DFT results

formula, case, theory, remark, result
"OH-terminated m-HfO2(-111) (terminal OH: 2.3 nm⁻², bridging OH: 2.3 nm⁻²)", "surface Hf atom (bonded to 6 O, and to N of the adsorbate; 1.5 Å below the adsorbate-free surface's top heavy atom; one of 2 alike) beside intact adsorbed SiH2(NHtBu)2, surface coverage 0.76 nm⁻²", HSE06 ΔSCF on r2SCAN+rVV10 geometries, "its lab check passed, but had no case like this; less sure for a transition metal in a compound", Hf 4f7/2 BE shift from the substrate signal -0.04 eV
(101) face of alpha-cristobalite SiO2 carrying 4.9 hydroxyls per square nanometre as single silanols, "Hf atom (in C2H8HfInO3; bonded to 3 O, and to 2 O of the surface) of the adsorbed product of the step Hf-O-H* + InMe3 → Hf-O-InMe2* + CH4 (earlier: HfCl4 binds at O-H and loses Cl as HCl, then H2O replaces the grafted group's Cl with OH, releasing HCl (three times)), surface coverage 0.61 nm⁻²", r2SCAN ΔSCF on r2SCAN+rVV10 geometries, not checked against measurements; the product may have lower forms; less sure for a transition metal in a compound, "hafnium 4f7/2 core-electron binding energy shift (ΔCEBE) from Hf bonded to 4 Cl in gaseous HfCl4 -1.79 eV; initial-state contribution to the Hf 4f7/2 core-level shift relative to Hf bonded to 4 Cl in gas-phase HfCl4 -1.45 eV; Hf 4f7/2 core-level shift minus its initial-state part, relative to Hf bonded to 4 Cl in gas-phase HfCl4 -0.34 eV"